DFT results

With r2SCAN, we obtain for Y2Ir4ZnGe3 in P-4m2 a C11 of 209 GPa, a C12 of 156 GPa, a C13 of 145 GPa, a C33 of 227 GPa, a C44 of 41.3 GPa and a C66 of 61.0 GPa. Calculations on CdCu<sub>2</sub>GeTe<sub>4</sub> in I-42m, No. 121 with r2SCAN+rVV10 yield an effective mass of electrons of 0.21 m₀. Calculations on Ba13Au2 in P-1 with r2SCAN yield a C45 of 0.7 GPa, a C46 of -1.2 GPa and a C56 of 1.5 GPa. With r2SCAN, we obtain for Al<sub>4</sub>GaPd in I4<sub>1</sub>/amd, No. 141 an average volume per atom of 17.6 Å³/atom. Calculations on NbNi4Pt in F-43m with r2SCAN yield a T<sub>MF</sub> of 110 K and a Curie–Weiss temperature of 110 K. Calculations on Na3PrPm2S6 in C2/m with r2SCAN yield a m<sub>h</sub>* (⊥ ab plane) of 0.88 m₀, an effective mass of holes in the b direction of 2.0 m₀ and a hole mass along the a-axis of 2.0 m₀. With r2SCAN+U, we obtain for NpNiMgO<sub>6</sub> in C2/c, No. 15 a principal EFG component V<sub>zz</sub> at the Mg site of 0.88 ×10²¹ V/m², an EFG asymmetry parameter η at the Mg site of 0.19, a modulus of the magnesium nuclear quadrupole coupling e²Qq/h of 4.24 MHz, a highest-frequency Mg NQR line of 1.26 MHz, a principal EFG component V<sub>zz</sub> at the Ni site of -4.62 ×10²¹ V/m² and an EFG asymmetry parameter η at the Ni site of 0.06. With r2SCAN+rVV10, we obtain for Cd<sub>2</sub>BaAsP in P3m1, No. 156 a valence-band separation E<sub>v1</sub> − E<sub>v2</sub> of 0.00 eV. With r2SCAN+U, we obtain for Eu2Fe(BO3)2 in C2/m a minimum boron–oxygen bond distance d<sub>min</sub> of 1.37 Å, a minimum iron–oxygen bond distance d<sub>min</sub> of 2.12 Å and a minimum europium–oxygen bond distance d<sub>min</sub> of 2.58 Å. With r2SCAN shifted to the HSE06 gap, we obtain for Ba<sub>3</sub>TeO<sub>4</sub>Cl<sub>2</sub> in Amm2, No. 38 an optical absorption edge at 1 μm⁻¹ (direct transitions only) of 5.17 eV, a calculated onset energy in excess of the band gap E<sub>g</sub> of 0.46 eV, an optical absorption edge at 10 μm⁻¹ (direct transitions only) of 5.36 eV, a linear absorption coefficient (direct transitions, 589 nm) of 0.00 per μm and a η<sub>max</sub> of an ideal 0.5 μm thick solar cell (direct transitions only) of 0.0 %. Calculations on CrGaMg<sub>2</sub>N<sub>4</sub> in Pmn2<sub>1</sub>, No. 31 with r2SCAN yield a minimum chromium–nitrogen bond distance d<sub>min</sub> of 1.77 Å, a minimum gallium–nitrogen bond distance d<sub>min</sub> of 1.93 Å and a minimum magnesium–nitrogen bond distance d<sub>min</sub> of 2.04 Å. Calculations on Ba8BiAs3I4 in R-3m with r2SCAN+rVV10 yield a distance to the convex hull of 9 meV atom⁻¹, an atomisation energy per atom of 3.91 eV per atom, a calculated density of 4.98 g/cc and a formation energy E<sub>f</sub> calculated with spin–orbit coupling (SOC) of -1.695 eV per atom. Calculations on Ga<sub>2</sub>ZnCoCa in P4/mmm, No. 123 with r2SCAN yield a 3d-projected local density of states at the Fermi level per eV per calcium atom of 0.35, a 3d-projected local density of states at the Fermi level per eV per cobalt atom of 0.31, a 3d-projected local density of states at the Fermi level per eV per zinc atom of 0.006, a 4s-projected local density of states at the Fermi level per eV per gallium atom of 0.023 and a 4p-projected local density of states at the Fermi level per eV per gallium atom of 0.22. With r2SCAN+U, we obtain for MnZnMgF<sub>6</sub> in P-31c, No. 163 a B<sub>0</sub> of 97 GPa. With r2SCAN with spin–orbit coupling, we obtain for PtZn<sub>2</sub>O<sub>4</sub> in P4<sub>3</sub>22, No. 95 a spin-splitting energy ΔE (VB) of 11 meV, a valence-band linear Rashba/Dresselhaus spin-splitting coefficient of 0.09 eV Å and an energy separation of the spin-split conduction bands of 6 meV. Calculations on MnPd9Sb2 in P4/mmm with r2SCAN yield a formation energy of -0.39 eV per atom. Calculations on Cu<sub>2</sub>BaCs<sub>2</sub>H<sub>6</sub> in C2/m, No. 12 with r2SCAN yield a valence-band separation E<sub>v1</sub> − E<sub>v2</sub> of 0.05 eV. Calculations on ordered Ba<sub>0.75</sub>Sr<sub>0.25</sub>Pt<sub>2</sub> in R3m, No. 160 with r2SCAN yield a bare plasma frequency ω<sub>pl</sub> of 3.46 eV, an rms electron group velocity at E<sub>F</sub> of 4.20 ×10⁵ m/s, a resistivity–mean free path product (ρλ) of 18.7 ×10⁻¹⁶ Ω m², a lowest Drude plasma frequency of 3.39 eV, a highest plasma frequency ω<sub>p</sub> in any direction of 3.58 eV and a ρλ product along the best axis of 16.9 ×10⁻¹⁶ Ω m². Calculations on TiCrCs<sub>2</sub>S<sub>4</sub> in Fddd, No. 70 with r2SCAN+rVV10 yield a principal EFG component V<sub>zz</sub> at the Cs site of 5.64 ×10²¹ V/m², an EFG asymmetry parameter η at the Cs site of 0.20, a modulus of the cesium nuclear quadrupole coupling e²Qq/h of 0.468 MHz, a highest-frequency Cs NQR line of 0.100 MHz, a principal EFG component V<sub>zz</sub> at the Cr site of 3.80 ×10²¹ V/m² and an EFG asymmetry parameter η at the Cr site of 0.94. Calculations on V3NiPt4 in Pmmm with r2SCAN yield a mean atoms-in-molecules (AIM) basin volume for V of 9.6 Å³, a mean atoms-in-molecules (AIM) basin volume for Ni of 11.1 Å³ and a mean atoms-in-molecules (AIM) basin volume for Pt of 18.0 Å³. Calculations on Ir<sub>3</sub>Ca<sub>2</sub>As<sub>4</sub> in Fmmm, No. 69 with r2SCAN yield a reflectivity (450 nm) of 48 %, a reflectivity (550 nm) of 46 %, a reflectivity (633 nm) of 45 % and a reflectivity (650 nm) of 45 %. With r2SCAN, we obtain for RhSrSi<sub>2</sub> in P2<sub>1</sub>/m, No. 11 a formation energy of -0.76 eV per atom. With r2SCAN, we obtain for Y3AgSiS7 in P63 a principal EFG component V<sub>zz</sub> at the Ag site of 17.2 ×10²¹ V/m², an EFG asymmetry parameter η at the Ag site of 0.00, a principal EFG component V<sub>zz</sub> at the Y site of -5.07 ×10²¹ V/m², an EFG asymmetry parameter η at the Y site of 0.43, a principal EFG component V<sub>zz</sub> at the Si site of -1.08 ×10²¹ V/m² and an EFG asymmetry parameter η at the Si site of 0.00. Calculations on Ir<sub>2</sub>MnZr<sub>3</sub> in Cmmm, No. 65 with r2SCAN yield a Mn local moment of 3.37 Bohr magnetons.